{"formula": "amorphous SiO2 with 4.1 OH/nm²", "case": "reaction O-[C3H9Si]* + LaCp3 → O-La(C5H5)2* + [C3H9Si]C5H5 (LaCp3 = tris(cyclopentadienyl)lanthanum) at a full inhibitor layer of (dimethylamino)trimethylsilane (bound by SiMe3(NMe2) + H* → SiC3H9* + C2H7N; 2.8 per nm²), 1.45 nm² cell, gas at 10 Pa", "xc": "transition-state theory on ωB97M-V//r2SCAN+rVV10", "remark": "not checked against measurements; a higher saddle may lie on the way; from a constrained structure, not a true saddle; one patch of a glass that a learned potential made; the slab has a lower form; the true top may be higher; with estimated vibrations", "log10(net TOF / s⁻¹) at 150 °C, without competing reactions": -18.9, "log10(net TOF / s⁻¹) at 250 °C, without competing reactions": -15.6, "log10(net TOF / s⁻¹) at 350 °C, without competing reactions": -13.3}
{"formula": "amorphous HfO2 with 6.7 OH/nm²", "case": "reaction O-H* + Hf(NMe2)4 → O-Hf(NMe2)3* + HNMe2 (Hf(NMe2)4 = tetrakis(dimethylamido)hafnium) at a full inhibitor layer of HCOOH (bound by HCOOH + OH* → CHO2* + H2O; 6.7 per nm²), less one molecule per cell,, 1.19 nm² cell, gas at 10 Pa", "xc": "transition-state theory on rev-vdW-DF2//r2SCAN+rVV10", "remark": "not checked against measurements; a lower path may exist; an unconfirmed saddle; one patch of a glass that a learned potential made; other bonds change too; the inhibitors move aside, over an unknown barrier; with estimated vibrations", "activation energy for reaction out of the adsorbed state from the Arrhenius equation at 250 °C [eV]": 0.25, "log10[k(250 °C)/s⁻¹] for the adsorbed precursor state reacting": 10.7, "log10 of the rate constant of the reverse reaction in s⁻¹ at 250 °C": 12.3, "log10 of the reactive sticking coefficient at 250 °C": -4.2}
{"formula": "bare (110) face of tungsten", "case": "bis(cyclopentadienyl)dihydridomolybdenum adsorbed on a full inhibitor layer of aniline (bound by aniline → C6H6N* + ½ H2; 2.7 per nm²), less one molecule per cell,, 1.48 nm² cell", "xc": "r2SCAN+rVV10", "remark": "not checked against measurements", "molecular adsorption energy (negative if bound) [eV]": -1.76}
{"formula": "bare Cu(100)", "case": "reaction Ru(tmm)(CO)3 → Ru(tmm)(CO)2* + CO* (Ru(tmm)(CO)3 = tricarbonyl(trimethylenemethane)ruthenium) at a full inhibitor layer of butanethiol (bound by BuSH → C4H9S* + ½ H2; 5.9 per nm²), 1.01 nm² cell", "xc": "optB88-vdW//r2SCAN+rVV10", "remark": "not checked against measurements; a product has no bond to the surface, and might desorb; a surface atom is drawn up, over an unknown barrier", "reaction energy before product desorption, relative to the separated reactants [eV]": 1.74}
{"formula": "bare TiN(100)", "case": "H2O adsorbed on a full inhibitor layer of trimethoxy(propyl)silane (bound by Si(nPr)(OMe)3 → SiC5H13O2* + CH3O*; 1.7 per nm²), 1.78 nm² cell, gas at 10 Pa", "xc": "transition-state theory on optB88-vdW//r2SCAN+rVV10", "remark": "r2SCAN+rVV10 missed its lab check on layers' densities and losses", "log10(θ) at adsorption-desorption equilibrium for the intact molecule, 250 °C, reactions ignored": -7.5}
{"formula": "bare (0001) face of ruthenium", "case": "reaction Rh(acac)3 → C15H20O6Rh* + H* (by C-H scission; Rh(acac)3 = tris(acetylacetonato)rhodium) at a full inhibitor layer of (dimethylamino)trimethylsilane (bound by SiMe3(NMe2) → SiC5H14N* + ½ H2; 1.9 per nm²), less one molecule per cell,, 1.57 nm² cell, gas at 10 Pa", "xc": "transition-state theory on rev-vdW-DF2//r2SCAN+rVV10", "remark": "not checked against measurements; a higher saddle may lie on the way; an unconfirmed saddle; assumes that the H is carried off; with estimated vibrations", "log10(net TOF / s⁻¹) at 150 °C, without competing reactions": 4.1, "log10(net TOF / s⁻¹) at 250 °C, without competing reactions": 4.1, "log10(net TOF / s⁻¹) at 350 °C, without competing reactions": 4.0}